Computed values

According to rev-vdW-DF2, interstitial C in the subsurface of Al-terminated Al3Ti(110) (1.4 C/nm², most stable site at depth ≤ 2.15 Å) has a C height above the topmost atoms of the clean surface of -2.56 Å, a minimum C–Al interatomic distance of 2.02 Å, a minimum C–Ti interatomic distance of 2.02 Å and a net charge on carbon (Bader partitioning) of -2.69 e.